Calculated properties

B3LYP-D4/C-PCM gives the second intermediate in the aqueous cleavage of the Si-O bond of Si(CH3)(OH)2-OSi(OH)3 (a cluster model of a low-k organosilicate) by H3PO4 with H3O⁺ (3 further explicit waters, etchant at 1 mol/L, its parts already together, associative path; at this point: adduct) a Si–O distance to the leaving group of 1.939 Å. rev-vdW-DF2//r2SCAN+rVV10 gives the removal of one surface atom as NH3(g) on 3/4-ML F-covered GaN(0001) (ML = one F per top Ga) after uptake of 7.6 HF per nm² (1.05 nm^2 surface supercell) (remark: not checked against measurements; a rebuilt layer, which a real surface needn't reach; an upper bound; the polar slab has an unscreened field) an E_rem, lowest value among the sites found, any ligands sourced from the surface of 1.90 eV. TASK on r2SCAN geometries predicts that Mg_B-doped cubic BN (F-43m) at 6.25% B-site occupancy (5.3×10^21 cm^-3) (periodically doped with neutral impurities, r2SCAN cell parameters from before doping, excluding SOC) (remark: not checked against measurements) has a ΔE_VBM (doped minus undoped, host cores aligned) of 0.329 eV, a VBM spectral weight of 76 %, a magnesium character of the valence band edge of 2.5 %, a ΔE_CBM (doped minus undoped, host cores aligned) of 0.111 eV, a spectral weight retained by the conduction band edge of 95 % and a Mg contribution to the conduction band minimum of 3.9 %. DD-PBE0 on HSE06 geometries predicts that Ni incorporated on the Sn sublattice (Ni_Sn) in rutile O2Sn (defect charge +1, electron spin 1/2, point symmetry close to C_2v) has a N↑ − N↓ summed over all Ni atoms of -0.02 electrons, a N↑ − N↓ summed over all O atoms of 1.03 electrons and a N↑ − N↓ summed over all Sn atoms of -0.01 electrons. a collision-limit estimate on r2SCAN-D4//PBE0-D3(BJ) predicts that the gas-phase reaction Hf(OMe)3(OEt) → Hf(OMe)3 + OEt (remark: not checked against measurements) has a common logarithm of an upper bound on the high-pressure-limit rate constant in s⁻¹ at 200 °C of -30.7, a common logarithm of an upper bound on the high-pressure-limit rate constant in s⁻¹ at 300 °C of -21.8 and a common logarithm of an upper bound on the high-pressure-limit rate constant in s⁻¹ at 400 °C of -15.5. r2SCAN on r2SCAN+rVV10 geometries gives an F atom (in C2F3; bonded to C; F-C 1.31 Å) of reacted hexafluorobutadiene (split into C2F3 (on N and Si), C2F2 (on N and Si) and F (on Si)) on pristine β-Si3N4(0001) (adsorption density 0.67 nm⁻²) (remark: the surface is metastable, as it has a lower form; other products may be lower) a ground-state Bader charge of F of -0.64 e. ωB97M-V/SMD//B3LYP-D4 predicts that the second intermediate in the aqueous cleavage of the Si-O bond of SiF3-OSiH3 (a cluster model of SiO2) by HF2⁻ (no further explicit waters, etchant at 1 mol/L, associative path; at this point: adduct) has a Wiberg index of the scissile Si–O bond to the leaving group of 0.32, a central Si atomic charge (IAO) of 2.02 e and an IAO atomic charge on the departing O atom of -0.81 e. GGA-PBEsol gives Zr on 1L 1T-SnS2 (one adsorbed atom) (remark: the same calculation in r2SCAN+rVV10 missed its lab check on barriers) a hopping barrier along the easiest diffusion direction of 0.780 eV.